Computed values

Calculations on the band of the O-C stretch of CH3 bonded to O (one mode per cell) at the reacting site after the step O-H* + SiMe3(OMe) → O-SiMe2(OMe)* + CH4 on amorphous SiO2 with 4.1 OH/nm² (1.5 nm² cell) with r²SCAN+rVV10 (remark: one small patch, and a learned potential made the glass; the product may have lower forms) yield an avg. bond length (stretching bonds) of 1.434 Å, a k_∥ (Cartesian, interatomic, along the bond) of 19.7 eV/Å² and a relative contribution of the named vibration to the band of 62 %. Calculations on the band of the antisymmetric Si-C stretch of CH3 bonded to Si (mixed with the antisymmetric Si-N stretch of N bonded to three Si; the higher in wavenumber of 2 such; one mode per cell) at the reacting site after the step N-H* + SiMe3(NMe2) → N-SiMe3* + HNMe2 on amorphous Si3N4 with 4.3 NH2/nm² and 4.3 NH/nm² (1.2 nm² cell) with r²SCAN+rVV10 (remark: one small patch, and a learned potential made the glass; the product may have lower forms) yield an avg. bond length (stretching bonds) of 1.872 Å and a k_∥ (Cartesian, interatomic, along the bond) of 14.5 eV/Å². Calculations on the band of the O-C stretch of CH3 bonded to O (the lower in wavenumber of 2 such; one mode per cell) at the reacting site after the step Si-H* + Hf(OMe)4 → Si-Hf(OMe)3* + MeOH on Si(100)-(2×1), with one H on each dimer atom (1.2 nm² cell) with r²SCAN+rVV10 (remark: the product may have lower forms) yield an avg. bond length (stretching bonds) of 1.399 Å, a k_∥ (Cartesian, interatomic, along the bond) of 22.6 eV/Å² and a relative contribution of the named vibration to the band of 69 %. With rev-vdW-DF2, we obtain for the band of the Ge-Si stretch of Si bonded to three C and Ge (mixed with the motion of the slab's own bonds; one mode per cell) at the reacting site after the step SiMe3(NMe2) → SiMe3* + NMe2* on bare Ge(100), with buckled dimers (p(2×2)) (1.3 nm² cell) (remark: the product may have lower forms) an avg. bond length (stretching bonds) of 2.408 Å. With r²SCAN+rVV10, we obtain for the band of the Si-O stretch of O bonded to Hf and Si (one mode per cell) at the reacting site after the step O-H* + Si(nPr)Cl3 → O-Si(nPr)Cl2* + HCl on hydroxylated (-111) face of monoclinic-phase HfO2 with singly coordinated OH at 2.3 nm⁻² and bridging OH at 2.3 nm⁻² (1.3 nm² cell) (remark: the product may have lower forms) an avg. bond length (stretching bonds) of 1.642 Å and a k_∥ (Cartesian, interatomic, along the bond) of 22.6 eV/Å². With GGA-PBEsol, we obtain for the band of the symmetric Mo-O stretch of O bonded to C and two Mo (mixed with the symmetric Mo-C stretch of C bonded to three Mo, O and W; one mode per cell) at the reacting site after the step W(CO)6 → W(CO)5* + CO* on bare Mo(110) surface (1.1 nm² cell) (remark: the product may have lower forms) an avg. bond length (stretching bonds) of 2.131 Å. Calculations on the band of the Mo-Cl stretch of Cl bonded to Mo (one mode per cell) at the reacting site after the step MoO2Cl2 → MoOCl2* + O* on bare Co(0001) surface (0.8 nm² cell) with rev-vdW-DF2 (remark: the product may have lower forms) yield an avg. bond length (stretching bonds) of 2.277 Å. Calculations on the band of the Si-N stretch of NH bonded to Al and Si (mixed with the skeletal bend at Si bonded to three C and N; one mode per cell) at the reacting site after the step N-H* + SiMe3(NMe2) → N-SiMe3* + HNMe2 on AlN(10-10), with one NH2 on each top Al and one H on each top N (0.9 nm² cell) with GGA-PBEsol (remark: the product may have lower forms) yield an avg. bond length (stretching bonds) of 1.746 Å. With r²SCAN+rVV10, we obtain for the band of the symmetric Ir-C stretch of CH2 bonded to two Ir (one mode per cell) at the reacting site after the step Me* → CH2* + H* (earlier: Me is adsorbed alone) on bare Ir(111) (1.0 nm² cell) (remark: other bonds also changed, which the equation doesn't show; the product may have lower forms) an avg. bond length (stretching bonds) of 2.069 Å and a k_∥ (Cartesian, interatomic, along the bond) of 8.5 eV/Å². With GGA-PBEsol, we obtain for the band of the Hf-Cl stretch of Cl bonded to Hf (mixed with the La-O stretch of O bonded to Hf and two La; one mode per cell) at the reacting site after the step HfCl4 → HfCl3* + Cl* on pristine hexagonal La2O3(0001) (1.2 nm² cell) (remark: other bonds also changed, which the equation doesn't show; the product may have lower forms) an avg. bond length (stretching bonds) of 2.372 Å. Calculations on the band of the antisymmetric N-C stretch of CH3 bonded to N (mixed with the rock of CH3 bonded to N; the higher in wavenumber of 2 such; 2 modes per cell) at the reacting site after the step Hf(NMe2)4 → Hf(NMe2)3* + NMe2* on Ru(0001), with a quarter layer of O in hcp hollows (2×2) (1.0 nm² cell) with GGA-PBEsol (remark: the product may have lower forms) yield an avg. bond length (stretching bonds) of 1.445 Å. Calculations on the band of the Ga-O stretch of OH bonded to Ga (one mode per cell) at the reacting site before the step O-AlCl2* + H2O → O-AlCl(OH)* + HCl (earlier: AlCl3 monomer binds at O-H and loses Cl as HCl) on amorphous InGaZnO4 with 6.9 OH/nm² (1.2 nm² cell) with r²SCAN+rVV10 (remark: one small patch, and a learned potential made the glass) yield an avg. bond length (stretching bonds) of 1.818 Å and a k_∥ (Cartesian, interatomic, along the bond) of 16.8 eV/Å².